Ni0.25Fe0.75Ta2O6 in P42/mnm, random alloy / r2SCAN+U / heat of formation -2.85 eV/atom
Ge₀.₉₂₇C₀.₀₇₃ in Fd3̄m, cubic, configurationally random alloy / r2SCAN meta-GGA / heat of formation 0.17 eV/atom